First-principles data

Crystal	Space group	System	Functional	Result
ordered GaAs0.5Sb0.5	P3m1, trigonal	+1.2% uniaxial strain along [11-20]	DFT-HSE06	ΔE vs. the undeformed cell 1.317 meV per atom; uniaxial normal stress (compression negative) 1.283 GPa
InGa2Te2Se	Cm, monoclinic	-1.5% biaxial strain in the (001) plane	rVV10	ΔE vs. the undeformed cell 2.703 meV per atom; average in-plane stress (tensile positive) -0.930 GPa
gallium(III) selenide	I41md, tetragonal	+1.2% biaxial strain in the (001) plane	PBEsol+D3(BJ)	ΔE vs. the undeformed cell 1.689 meV per atom; average in-plane stress (tensile positive) 0.917 GPa
A15 vanadium-gallium	Pm-3n, cubic	+3.6% shear strain between [110] and [001]	PET-MAD-S 1.6 (machine-learned potential)	ΔE vs. the undeformed cell 2.256 meV per atom; stress in shear 1.477 GPa
rock salt indium nitride	-	+3% uniaxial strain along [110], other dimensions held	DFT-r2SCAN	ΔE vs. the undeformed cell 11.50 meV per atom; uniaxial normal stress (compression negative) 9.383 GPa
Ge3Si2	R-3m	+4.5% biaxial strain in the (0001) plane, other dimensions held	GFN1-xTB (tight binding)	ΔE vs. the undeformed cell 43.93 meV per atom; average in-plane stress (tensile positive) 5.700 GPa
alpha-molybdenum ditelluride	-	+2.25% uniaxial strain along [1-100], other dimensions held	r2SCAN+rVV10	ΔE vs. the undeformed cell 4.696 meV per atom; uniaxial normal stress (compression negative) 2.684 GPa
SnGeS4	I-4	+3% biaxial strain in the (100) plane	DFT-r2SCAN	ΔE vs. the undeformed cell 6.728 meV per atom; average in-plane stress (tensile positive) 1.303 GPa
Sc5C3N	P63mc	+1.5% shear strain between [0001] and [1-100]	DFT-r2SCAN	ΔE vs. the undeformed cell 0.490 meV per atom; stress in shear 0.681 GPa
AlBP2	Pmn21	+2.25% uniaxial strain along [100]	PET-OMat-S (machine-learned potential)	ΔE vs. the undeformed cell 4.464 meV per atom; uniaxial normal stress (compression negative) 3.956 GPa
calcium trisulfide	Aea2, orthorhombic	-1.5% biaxial strain in the (001) plane	vdW-DF2	ΔE vs. the undeformed cell 2.079 meV per atom; average in-plane stress (tensile positive) -0.938 GPa
tetragonal SiS2	I-42d	-4.5% uniaxial strain along [001]	DFT-PBEsol	ΔE vs. the undeformed cell 2.915 meV per atom; uniaxial normal stress (compression negative) -0.949 GPa
Co2HfSi2	I4/mmm, tetragonal	+2% biaxial strain in the (110) plane, other dimensions held	PET-OMat-S (machine-learned potential)	ΔE vs. the undeformed cell 14.06 meV per atom; average in-plane stress (tensile positive) 8.052 GPa
YWN3	Pm	-1.2% biaxial strain in the (001) plane	DFT-PBEsol	ΔE vs. the undeformed cell 3.679 meV per atom; average in-plane stress (tensile positive) -3.246 GPa
Zn2HgSe2Te	Cm	+0.75% shear strain between [100] and [010]	DFT-r2SCAN	ΔE vs. the undeformed cell 0.075 meV per atom; stress in shear 0.136 GPa
CdZnHg2STe3	Amm2	-0.8% biaxial strain in the (001) plane	DFT-r2SCAN	ΔE vs. the undeformed cell 0.590 meV per atom; average in-plane stress (tensile positive) -0.381 GPa
ordered Hg0.5Zn0.5S0.5Se0.5	R3m, rhombohedral	-1.5% biaxial strain in the (0001) plane, other dimensions held	DFT (LDA)	ΔE vs. the undeformed cell 4.856 meV per atom; average in-plane stress (tensile positive) -2.296 GPa
Au3Cu	I4/mmm	+2.4% biaxial strain in the (100) plane	EAM (force field)	ΔE vs. the undeformed cell 2.195 meV per atom; average in-plane stress (tensile positive) 0.929 GPa
HfMoSi2C4	P3m1	-1% biaxial strain in the (0001) plane	HSE03	ΔE vs. the undeformed cell 3.343 meV per atom; average in-plane stress (tensile positive) -4.385 GPa
InAlPSb	Pmm2	-3% biaxial strain in the (001) plane	SevenNet-l3i5+D3(BJ) (machine-learned potential)	ΔE vs. the undeformed cell 12.47 meV per atom; average in-plane stress (tensile positive) -2.466 GPa
zinc blende mercury sulfide	-	+3% biaxial strain in the (001) plane, other dimensions held	PET-OMAD-S+D3(BJ) (machine-learned potential)	ΔE vs. the undeformed cell 16.85 meV per atom; average in-plane stress (tensile positive) 3.407 GPa
KTaO3	Pm-3m	-0.75% biaxial strain in the (110) plane	rVV10	ΔE vs. the undeformed cell 1.899 meV per atom; average in-plane stress (tensile positive) -2.965 GPa
zinc-blende CdS	F-43m	+6.75% shear strain between [001] and [110]	SCAN+rVV10	ΔE vs. the undeformed cell 9.185 meV per atom; stress in shear 1.696 GPa
ordered Hg0.6Zn0.4Te	I-4m2, tetragonal	-1.2% uniaxial strain along [001]	DFT-r2SCAN	ΔE vs. the undeformed cell 0.422 meV per atom; uniaxial normal stress (compression negative) -0.341 GPa